Ba1 Ge1 Pt1 (space group Pnma) was studied in DFT-r2SCAN, where its plasmonic quality −ε1/ε2 at 633 nm equals 0.12, its sunlight absorbed by an opaque piece equals 52 %, its daylight through a 10 nm film equals 41 %, its width of hyperbolic range equals 0.00 eV and its mean interband ε2 from 800 to 2500 nm equals 27. Ba1 Pb1 Zn1 (space group P63/mmc) was studied in DFT-r2SCAN, where its plasmonic quality −ε1/ε2 at 633 nm equals 0.27, its sunlight absorbed by an opaque piece equals 50 %, its daylight through a 10 nm film equals 39 %, its width of hyperbolic range equals 0.00 eV and its mean interband ε2 from 800 to 2500 nm equals 22. Within DFT-r2SCAN, Al1 Mn1 Ni1 Ti1 (space group F-43m) is found to have a plasmonic quality −ε1/ε2 at 633 nm of 0.11, a sunlight absorbed by an opaque piece of 43 %, a daylight through a 10 nm film of 25 % and a mean interband ε2 from 800 to 2500 nm of 32. Within DFT-r2SCAN, Ba1 In2 Sr4 (space group R-3m) is found to have a plasmonic quality −ε1/ε2 at 633 nm of 0.14, a sunlight absorbed by an opaque piece of 51 %, a daylight through a 10 nm film of 38 %, a width of hyperbolic range of 0.00 eV and a mean interband ε2 from 800 to 2500 nm of 24.